Calculated properties

Formula; Case; Functional; Remark; Lower bound on the uptake rate on Cu(111) relative to that on SiO2 at 150 °C, as log10; Lower bound on the uptake rate on Cu(111) relative to that on SiO2 at 250 °C, as log10; Lower bound on the uptake rate on Cu(111) relative to that on SiO2 at 350 °C, as log10; Upper bound for the uptake rate on Cu(111) relative to that on SiO2, as log10, at 150 °C; Upper bound for the uptake rate on Cu(111) relative to that on SiO2, as log10, at 250 °C; Upper bound for the uptake rate on Cu(111) relative to that on SiO2, as log10, at 350 °C
bare Cu(111) versus amorphous SiO2 with 4.1 OH per nm²; "initial uptake of dichlorobis(cyclopentadienyl)hafnium after the inhibitor aniline (100 Pa; a layer with a one-molecule gap in each cell wherever it stays), precursor at 10 Pa"; transition-state theory on optB88-vdW//r2SCAN+rVV10 (no better than guessing on published processes); "r2SCAN+rVV10 missed its lab check on sticking probabilities; first steps on ideal surfaces, not a film's selectivity; one patch of a glass that a learned potential made; the limits are for a further step that takes 1 s or no time; the reference surface relaxed to a lower form; the slab has a lower form; this approach missed its lab check on selectivity; uptake on Cu(111) is rough; uptake on SiO2 may be too low"; -9.2; -8.5; -7.0; -0.9; -0.4; 0.0